Computed values

With LAK on r2SCAN geometries, we obtain for an In atom (neighbours O at 2.07, 2.09, 2.13, 2.13 and 2.21 Å; nearest metal Ga at 3.03 Å; 2.12 Å from the defect) at an O vacancy (charge +1; the missing O was bonded to 2 In and 2 Zn; nearest metals In at 1.8 Å, In at 2.1 Å, Zn at 2.2 Å, Zn at 2.3 Å and Ga at 3.4 Å) in low-density amorphous InGaZnO4 (5.24 g/cm³) (remark: not checked against measurements; a learned potential made the glass; the isotropic part lacks core polarization; this form is never the stable one in HSE06) an isotropic ¹¹⁵In hyperfine coupling of 117 MHz, a principal ¹¹⁵In hyperfine value (smallest in size) of 89.0 MHz, a principal ¹¹⁵In hyperfine value (middle in size) of 92.0 MHz and a principal ¹¹⁵In hyperfine value (largest in size) of 171 MHz.